Simulation summary

formula  system  theory  remark  result
SrTiO₃ in the cubic Pm-3m structure with 6.25% of the Sr atoms replaced by Ce (1.0×10²¹ cm⁻³)  regularly spaced neutral dopants, constrained to the pristine r2SCAN cell, no SO coupling  TASK on r2SCAN geometries  not checked against measurements; forms that distort the whole host were lower  calculated mean energy of the majority-spin impurity band in the gap (above the valence band edge) 2.41 eV; calculated bottom of the majority-spin impurity band in the gap (above the valence band edge) 2.38 eV; calculated top of the majority-spin impurity band in the gap (above the valence band edge) 2.41 eV; filling of the majority-spin impurity band in the gap 100 %; share on Ce of the majority-spin impurity band in the gap 94 %; share on Ce's neighbors of the majority-spin impurity band in the gap 1 %
InAlP2 (P-4m2) with Ge on 12.5% of the In sites (1.4×10²¹ cm⁻³)  ordered alloy, periodic array of neutral dopants, at the undoped r2SCAN lattice, no spin-orbit coupling  TASK on r2SCAN geometries  not checked against measurements  calculated mean energy of the majority-spin impurity band in the gap (above the valence band edge) 1.93 eV; calculated bottom of the majority-spin impurity band in the gap (above the valence band edge) 1.55 eV; calculated top of the majority-spin impurity band in the gap (above the valence band edge) 2.08 eV; filling of the majority-spin impurity band in the gap 94 %; share on Ge of the majority-spin impurity band in the gap 29 %; share on Ge's neighbors of the majority-spin impurity band in the gap 45 %
GaAlAs₂ in the P-4m2 structure with 12.5% C occupancy of the Al sublattice (1.4×10²¹ cm⁻³)  neutral dopants arranged periodically in an ordered alloy, fixed undoped r2SCAN cell, without spin-orbit interaction  HSE06 on r2SCAN geometries  not checked against measurements  calculated mean energy of the majority-spin impurity band in the gap (above the valence band edge) 1.38 eV; calculated bottom of the majority-spin impurity band in the gap (above the valence band edge) 0.82 eV; calculated top of the majority-spin impurity band in the gap (above the valence band edge) 1.52 eV; filling of the majority-spin impurity band in the gap 75 %; share on C of the majority-spin impurity band in the gap 21 %; share on C's neighbors of the majority-spin impurity band in the gap 38 %
Zn-site-doped ZnTe (F-43m) with 2.8×10²⁰ Ga atoms per cm³ (1.56% of that sublattice)  neutral dopants in a periodic supercell, lattice constants fixed at the undoped r2SCAN+rVV10 values, without SOC  r2SCAN meta-GGA  not checked against measurements; its carriers are neither clearly free nor bound  calculated mean energy of the majority-spin impurity band in the gap (above the valence band edge) 1.57 eV; calculated bottom of the majority-spin impurity band in the gap (above the valence band edge) 1.32 eV; calculated top of the majority-spin impurity band in the gap (above the valence band edge) 1.63 eV; filling of the majority-spin impurity band in the gap 97 %; share on Ga of the majority-spin impurity band in the gap 30 %; share on Ga's neighbors of the majority-spin impurity band in the gap 49 %
α-Ga₂O₃:Ti (R-3c) with Ti_Ga on 3.12% of Ga sites, 1.3×10²¹ cm⁻³  dopants neutral and periodically arranged, cell fixed at undoped r2SCAN, Wyckoff site symmetry 1, no SOC  HSE06 on r2SCAN geometries  not checked against measurements; another form is close in energy, and other methods may prefer it  calculated mean energy of the majority-spin impurity band in the gap (above the valence band edge) 3.36 eV; calculated bottom of the majority-spin impurity band in the gap (above the valence band edge) 3.36 eV; calculated top of the majority-spin impurity band in the gap (above the valence band edge) 3.37 eV; filling of the majority-spin impurity band in the gap 100 %; share on Ti of the majority-spin impurity band in the gap 86 %; share on Ti's neighbors of the majority-spin impurity band in the gap 8 %
F-43m 3C-SiC with 1.56% V occupancy of the Si site (7.6×10²⁰ cm⁻³)  ordered doping, neutral -42m-symmetry centers, lattice parameters constrained to undoped r2SCAN values, excluding spin-orbit coupling  r2SCAN meta-GGA  not checked against measurements; another form is close in energy, and other methods may prefer it  calculated mean energy of the majority-spin impurity band in the gap (above the valence band edge) 1.22 eV; calculated bottom of the majority-spin impurity band in the gap (above the valence band edge) 1.15 eV; calculated top of the majority-spin impurity band in the gap (above the valence band edge) 1.28 eV; filling of the majority-spin impurity band in the gap 100 %; share on V of the majority-spin impurity band in the gap 82 %; share on V's neighbors of the majority-spin impurity band in the gap 4 %
N-doped 2H-MoTe₂ (P63/mmc) with 2.08% of Te sites substituted (5.4×10²⁰ cm⁻³)  layered bulk, neutral dopants in a periodic supercell, undoped r2SCAN+rVV10 lattice parameters, without SOC  TASK on r2SCAN+rVV10 geometries  not checked against measurements; its carriers are neither clearly free nor bound; the valence band edge is ill-defined  calculated mean energy of the majority-spin impurity band in the gap (above the valence band edge) 0.13 eV; calculated bottom of the majority-spin impurity band in the gap (above the valence band edge) 0.04 eV; calculated top of the majority-spin impurity band in the gap (above the valence band edge) 0.22 eV; filling of the majority-spin impurity band in the gap 89 %; share on N of the majority-spin impurity band in the gap 7 %; share on N's neighbors of the majority-spin impurity band in the gap 16 %